compound  space group  functional  theoretical largest energy gap near the Fermi level [eV]  theoretical occupied-unoccupied gap [eV]
Y7CoI12 (yttrium cobalt iodide)  R-3, #148  DFT-HSE06  0.784  0.784